First-principles data

Within r2SCAN+rVV10, La3NOTe2 (space group Pnma) is found to have a mean Bader charge (La) of 1.87 e, a mean Bader charge (O) of -1.35 e, a mean Bader charge (N) of -1.70 e and a mean Bader charge (Te) of -1.28 e.